{"compound": "Sr4Ti3O10", "space_group": "I4/mmm, no. 139", "lab value": "static permittivity = 76 (ceramic, microwave frequency)", "method": "PBEsol", "static ε_r": 307.4}
{"compound": "MgTa2O6", "space_group": "C2/m", "method": "PBEsol", "⟨d_NN⟩ (Ta site, 5-fold coordination) [angstrom]": 1.960}